HMnOI in Pmc21 (-2% biaxial strain in the (010) plane) was studied in PBEsol+DMFT, where its largest lasting moment of a d shell in the paramagnet equals 4.879 μB and its largest instantaneous moment of a d shell equals 4.891 μB.
Within SCAN+rVV10, trigonal HfTi2SnS8 in No. 156 (1 GPa) is found to have an electron effective mass of 1.00 m_e.